Computed values

Hg3Sb2As4 (20-1) surface (space group C2/c) / r²SCAN+rVV10 / work function φ 4.72 eV
AcCu2Zn9 (110) surface (space group I4_1/amd) / r2SCAN meta-GGA / work function φ 3.54 eV
Mo2Zn9Ga3 (01-11) surface (space group P-3m1) / r2SCAN meta-GGA / work function φ 4.22 eV
D8m pentatungsten trisilicide (101) surface / r2SCAN meta-GGA / work function φ 4.68 eV
Zr2C (dizirconium carbide) (space group R-3m), (10-14) facet / r2SCAN meta-GGA / work function φ 3.56 eV
Pd8Sn2As (102) surface (space group P4/mmm) / DFT-LDA / work function φ 4.71 eV
ordered Ta0.5Nb0.5O2 (110) surface (space group I4_1) / r2SCAN meta-GGA / work function φ 3.61 eV
CaNiAl4 (100) surface (space group Cmcm), without spin polarization / r2SCAN meta-GGA / work function φ 4.01 eV
ThCd3 (10-10) surface (space group P6_3/mmc) / r2SCAN meta-GGA / work function φ 3.90 eV
CaAu6 (space group C2/c), (101) surface / r2SCAN meta-GGA / work function φ 4.47 eV
Ni3Pt4 (107) surface (space group I4/mmm) / r2SCAN meta-GGA / work function φ 5.09 eV
Ta2Nb5W5 (space group C2/m), (40-1) surface / r2SCAN meta-GGA / work function φ 4.44 eV
Ag8GaAl2 (10-6) surface (space group P2_1/m) / r2SCAN meta-GGA / work function φ 4.40 eV
TaPd6Zn (space group P4/mmm), (113) surface / r2SCAN meta-GGA / work function φ 4.72 eV
KRhCd3 (space group Imma), (010) surface / r²SCAN+rVV10 / work function φ 2.96 eV
Zr2NiGe2 (112) surface (space group C2/m), without spin polarization / r2SCAN meta-GGA / work function φ 4.38 eV
C40 titanium disilicide (10-11) surface / DFT (PBEsol) / work function φ 4.64 eV [experiment: TiSi2 (Fddd): work function 4 eV (approximate mid-value of reported values)]
TaGe (101) surface (space group Cmcm) / r2SCAN meta-GGA / work function φ 4.26 eV
Zr5RuSb2 (space group I4/mcm), (110) surface / r2SCAN meta-GGA / work function φ 3.90 eV
Ni3Ga7 (111) surface (space group Im-3m), without spin polarization / r2SCAN meta-GGA / work function φ 4.26 eV
ZrCo2Si2 (105) surface (space group I4/mmm), without spin polarization / r2SCAN meta-GGA / work function φ 4.14 eV
BaAl5 (space group P6/mmm), (11-21) surface / r²SCAN+rVV10 / work function φ 3.61 eV
Cu2MnTe3 (space group P21/m), (10-1) surface / r²SCAN+rVV10 / work function φ 5.01 eV
antiperovskite Co3PdN (111) surface / r2SCAN meta-GGA / work function φ 5.18 eV
Mg2Pt5Ge (111) surface (space group Cmmm) / r2SCAN meta-GGA / work function φ 4.69 eV
ErMnGe (101) surface (space group Pnma) / r2SCAN meta-GGA / work function φ 3.23 eV
Fe8Co2Si (310) surface (space group C2/m) / r2SCAN meta-GGA / work function φ 4.01 eV
FeB-type thorium monosilicide (001) surface / r2SCAN meta-GGA / work function φ 3.10 eV
Ru2NbAl (331) surface (space group Fm-3m) / r²SCAN+rVV10 / work function φ 4.47 eV
Y2Ir2Ge (103) surface (space group Immm) / r2SCAN meta-GGA / work function φ 3.46 eV
ζ-Fe2N-type divanadium carbide (221) surface / r2SCAN meta-GGA / work function φ 3.21 eV
ThTcGe2 (space group Pnma), (100) surface / r²SCAN+rVV10 / work function φ 3.36 eV